First-principles data

formula; space group; case; theory; remark; result
cubic diamond (C); -; B(i) center, charge +1, Cs but nearly C2v symmetry, local vibrational mode: the highest of 2, mainly a stretch of C-B; r2SCAN; the structure may be metastable in r2SCAN; "mode kinetic energy fraction on the defect B 0.51; squared amplitude of the normalized mass-weighted eigenvector on a C atom 1.32 Å from the defect B 0.47; tilt of the defect B atom's oscillation direction away from ⟨100⟩ 10 °"
HfZrO4; Pc; H(i)–O(i), polar orthorhombic phase, Hf and Zr in alternate (001) planes, charge -3, C1 symmetry, local vibrational mode: the 3rd highest of 4; r2SCAN; -; "mode kinetic energy fraction on the defect H 0.89; mode kinetic energy fraction on the defect O 0.03"
4H-SiC; P63mc; N(i)–N(i), 4H polytype, charge -2, Cs symmetry, local vibrational mode: the 6th highest of 6 found about its light atoms, in a phonon gap; r2SCAN; further local modes may be missing; "E_kin(atom)/E_kin(mode) for the other of the two N atoms in the defect 0.13; squared amplitude of the normalized mass-weighted eigenvector on a Si atom 1.74 Å from the defect N 0.11; fraction of the mode's kinetic energy on a nearby C atom (largest contribution among 4 such atoms) 0.10; fractional contribution of a nearby carbon atom to the kinetic energy of the mode (2nd highest of 4 such contributions) 0.09; squared amplitude of the normalized mass-weighted eigenvector on a nearby C atom (3rd largest value among 4 such atoms) 0.09; fraction of the mode's kinetic energy on one of the two N atoms of the defect 0.07"
diamond cubic Si; Fd-3m; interstitial F next to interstitial F, charge 0, C2h symmetry, local vibrational mode: the highest of 2 found about its light atoms; r2SCAN; further local modes may be missing; "higher of the kinetic energy distribution (KED) fractions for the 2 silicon atoms 1.72 Å from the defect's fluorine 0.23; E_kin(atom)/E_kin(mode) for the other of the two F atoms in the defect 0.22; fraction of the mode's kinetic energy on a Si atom 1.72 Å from the defect's F atom (smaller fraction of 2 such atoms) 0.21; fraction of the mode's kinetic energy on one of the two F atoms of the defect 0.20; angle between ⟨111⟩ and the displacement of the other of the two F atoms in the defect 26 °"
α-Ge; -; B(Ge)–H(i), at the measured lattice, charge 0, C3v symmetry, local vibrational mode: the 2nd highest of 4, 2-fold degenerate; r2SCAN; -; "mode kinetic energy fraction on the defect B 0.86; mode kinetic energy fraction on the defect H 0.09"
monoclinic HfO2; -; Lu(Hf)–Si(Hf), charge -1, C1 symmetry, local vibrational mode: the 2nd highest of 2, mainly a stretch of O-Si; r2SCAN; may lie within the host's longitudinal optical band; "normalized kinetic energy distribution (KED) weight in the mode for a neighboring O atom 1.66 Å away from the defect's Si 0.54; mode kinetic energy fraction on the defect Si 0.23; normalized kinetic energy distribution (KED) weight in the mode for a neighboring O atom 1.69 Å away from the defect's Si 0.09"
bixbyite In2O3; -; Va(O)–H(i), charge +1, C1 symmetry, local vibrational mode: the highest of 3; r2SCAN; the H fills the vacancy; "mode kinetic energy fraction on the defect H 0.96; tilt of the defect H atom's oscillation direction away from ⟨110⟩ 18 °"
wurtzite GaN; -; Si(Ga)–N(i), charge 0, Cs symmetry, local vibrational mode: the 3rd highest of 11, mostly of atoms other than the defect's N and Si; r2SCAN; -; "squared amplitude of the normalized mass-weighted eigenvector on one N atom at a distance of 1.45 Å from the defect N 0.87; fraction of the mode's kinetic energy on a nearby Ga atom (larger contribution of 2 such atoms) 0.04; normalised kinetic energy distribution (KED) weight of the Ga atom contributing less to the mode out of 2 nearby 0.04"
monoclinic Ga2O3; -; C(O)–Hf(Ga), charge -1, at a 6-fold site of Ga and a 4-fold site of O, C1 symmetry, local vibrational mode: the only one, mainly a stretch of Ga-C; r2SCAN; -; "mode kinetic energy fraction on the defect C 0.89; squared amplitude of the normalized mass-weighted eigenvector on a Ga atom 1.85 Å from the defect C 0.04"
InGaZnO4; P2/m; N on O's site next to N on O's site, Ga and Zn ordered in rows, charge +3, C1 symmetry, local vibrational mode: the only one found about its light atoms, mainly a stretch of N-N; r2SCAN; further local modes may be missing; "fraction of the mode's kinetic energy on one of the two N atoms of the defect 0.51; E_kin(atom)/E_kin(mode) for the other of the two N atoms in the defect 0.49"
α-Al2O3; -; C(Al)–Ca(Al), charge 0, C1 symmetry, local vibrational mode: the 2nd highest of 3; r2SCAN; -; "mode kinetic energy fraction on the defect C 0.71; normalized kinetic energy distribution (KED) weight in the mode for a neighboring O atom 1.29 Å away from the defect's C 0.16; normalized kinetic energy distribution (KED) weight in the mode for a neighboring O atom 1.33 Å away from the defect's C 0.07; normalized kinetic energy distribution (KED) weight in the mode for a neighboring O atom 1.25 Å away from the defect's C 0.03; tilt of the defect C atom's oscillation direction away from the c-axis 89 °"
β-Si3N4; -; C(Si)–Hf(Si), charge 0, C1 but nearly Cs symmetry, local vibrational mode: the highest of 2, mainly a stretch of N-C; r2SCAN; -; "mode kinetic energy fraction on the defect C 0.59; normalized kinetic energy distribution (KED) weight in the mode for a neighboring N atom 1.35 Å away from the defect's C 0.32; tilt of the defect C atom's oscillation direction away from the c-axis 90 °"
alpha-quartz SiO2; P3221; C(Si)–S(O), charge +1, C1 symmetry, local vibrational mode: the highest of 2, mainly a stretch of O-C; r2SCAN; -; "mode kinetic energy fraction on the defect C 0.66; normalized kinetic energy distribution (KED) weight in the mode for a neighboring O atom 1.28 Å away from the defect's C 0.22; normalized kinetic energy distribution (KED) weight in the mode for a neighboring O atom 1.29 Å away from the defect's C 0.05; tilt of the defect C atom's oscillation direction away from the c-axis 45 °"
B4 ZnO; -; C(O) center, charge -1, Cs symmetry, local vibrational mode: the highest of 3, mainly a stretch of Zn-C; r2SCAN; -; "mode kinetic energy fraction on the defect C 0.82; squared amplitude of the normalized mass-weighted eigenvector on a Zn atom 1.94 Å from the defect C 0.05; tilt of the defect C atom's oscillation direction away from the c-axis 79 °"
Si2N2O; Cmc21; interstitial H, charge +1, C1 symmetry, local vibrational mode: the only one, mainly a stretch of N-H; r2SCAN; -; "mode kinetic energy fraction on the defect H 0.94; normalized kinetic energy distribution (KED) weight in the mode for a neighboring N atom 1.04 Å away from the defect's H 0.06"
zincblende GaAs; F-43m; Be(Ga) center, charge -1, Td symmetry, local vibrational mode: the only one, 3-fold degenerate; r2SCAN; -; mode kinetic energy fraction on the defect Be 0.93